| formula | space group | method | remark | energy of mixing from Cd5SSe4 and Cd5STe4 in the I4/m structure [meV/atom] |
|---|---|---|---|---|
| monoclinic Cd5 S1 Se1 Te3 | #8 | DFT-PBEsol | doubtful: the cell and its end members may not have kept one structure | 9.095 |